Calculated properties

## AgMgSn [I4mm]
GGA-PBEsol results
E_form: -0.12 eV atom⁻¹

## ordered Cd0.75Zn0.25Se [Amm2]
PET-OMat-S (machine-learned potential) results
lowest zone-center optical phonon frequency (negative if imaginary): 35.26 cm-1

## NaBrF2 [P63/mmc], at 8 GPa
TPSS results
calculated band gap: 1.40 eV

## D022 NbAl3 [I4/mmm], -0.5% uniaxial strain along [100]
GGA-PBEsol results
DOS within ~0.2 eV of E_F: 0.163 states/eV per atom
avg. Fermi velocity v_F: 2.919 10⁵ m/s
E(ε) − E(0): 0.261 meV/atom
uniaxial stress (+ tensile, − compressive): -1.082 GPa